1. InScYZn [F-43m], V_In×, supercell size: 32 atoms, reference: pure elements: DFT-LDA (remark: doubtful: it includes the strain energy of another functional's geometry) energy of formation 2.35 eV
2. Fe7Ni [I4/mmm], V_Ni×, in the iron-rich limit, using a cell of 32 atoms: DFT (r2SCAN) energy of formation 2.11 eV
3. Al2Ga2NP3 [P1], V_P× (site 2 of 3), supercell size: 32 atoms, reference: pure elements: DFT (r2SCAN) energy of formation 2.98 eV
4. MgTi4O8 [I-4m2], neutral Mg-on-Ti antisite, 26-atom cell, from the pure elements: vdW-DF2 (remark: doubtful: it includes the strain energy of another functional's geometry) energy of formation 0.01 eV
5. AlCu4Hf [F-43m], Cu_Hf×, supercell size: 48 atoms, reference: pure elements: r2SCAN+SOC (remark: doubtful: it includes the strain energy of another functional's geometry) energy of formation 0.37 eV
6. silver tetraiodomercurate (Ag2HgI4) [I-4], Hg_Ag× (site 1 of 2), supercell size: 35 atoms, reference: pure elements: r2SCAN+D4 (remark: doubtful: it includes the strain energy of another functional's geometry) energy of formation 0.88 eV
7. AuSn3Sr3 [P-1], Au_Sn× (next to 2 Sn), supercell size: 28 atoms, reference: pure elements: DFT (r2SCAN) energy of formation 0.46 eV
8. Al4CoNi2Ru [P4/mmm], Al_Co×, supercell size: 32 atoms, reference: pure elements: DFT (r2SCAN) energy of formation 1.79 eV
9. Al2TiV [I4/mmm], Vac_Al×, supercell size: 36 atoms, reference: pure elements: r2SCAN+rVV10 (remark: doubtful) energy of formation 3.17 eV
10. Ga3AlP4 [I212121], neutral P vacancy (next to 4 Ga), 32-atom cell, from the pure elements: PBEsol+D3(BJ) (remark: doubtful: it includes the strain energy of another functional's geometry) energy of formation 3.65 eV
11. SSe7Sn2Ti2 [P3m1], S_Se× (site 7 of 7), supercell size: 36 atoms, reference: pure elements: r2SCAN+D3(BJ) energy of formation -0.27 eV
12. ZrNbCN [Pmm2], neutral Zr vacancy (next to 4 C and 2 N), 32-atom cell, from the pure elements: DFT-LDA (remark: doubtful: it includes the strain energy of another functional's geometry) energy of formation 6.07 eV
13. GaRu3Ti2 [P-3m1], V_Ru× (next to 3 Ga and 5 Ti), supercell size: 36 atoms, reference: pure elements: DFT (PBEsol) energy of formation 2.24 eV
14. C2MoSiTi2 [P6_3mc], Si_C× (next to 3 Mo and 3 Ti), supercell size: 48 atoms, reference: pure elements: DFT-LDA (remark: doubtful: it includes the strain energy of another functional's geometry) energy of formation 2.41 eV
15. Ca2Ga7Ge [P-4m2], V_Ca×, supercell size: 30 atoms, reference: pure elements: DFT (PBEsol) (remark: doubtful) energy of formation 2.21 eV
16. As2GaIn [P-4m2], V_Ga×, supercell size: 32 atoms, reference: pure elements: DFT (PBEsol) energy of formation 3.08 eV
17. Sn5Ge2Si3 [Imm2], neutral Ge vacancy (site 1 of 2), 30-atom cell, from the pure elements: DFT-LDA (remark: doubtful: it includes the strain energy of another functional's geometry) energy of formation 1.23 eV
18. MoN2Na4O2 [P-1], V_O× (4-fold site), supercell size: 36 atoms, reference: pure elements: DFT (PBEsol) energy of formation 4.82 eV
19. Pd12Sr [Immm], V_Pd× (site 1 of 3), in the palladium-rich limit, using a cell of 26 atoms: DFT (PBEsol) energy of formation 1.35 eV
20. Al6BaRh [P4/mmm], Al_Rh×, supercell size: 32 atoms, reference: pure elements: SCAN+rVV10 (remark: doubtful: it includes the strain energy of another functional's geometry) energy of formation 2.44 eV
21. ZnSnO3 [R32], neutral Zn interstitial, 40-atom cell, from the pure elements: N12 (remark: doubtful: it includes the strain energy of another functional's geometry) energy of formation 2.87 eV
22. AlKO4Si [I-4], Si_i×, supercell size: 28 atoms, reference: pure elements: DFT (r2SCAN) energy of formation 4.53 eV
23. ScIr2In [Fm-3m], neutral In vacancy, 32-atom cell, from the pure elements: hybrid DFT (HSE06) (remark: doubtful: it includes the strain energy of another functional's geometry) energy of formation 3.94 eV
24. β-LiPb, Pb_Li×, in the lead-rich limit, using a cell of 32 atoms: PET-OMat-S (machine-learned potential) energy of formation 0.70 eV